Formula & Symmetry & Functional & Atomic volume [A^3/atom] \\
\hline
AgH4K3 & Imm2, no. 44 & DFT (r2SCAN) & 19.5 \\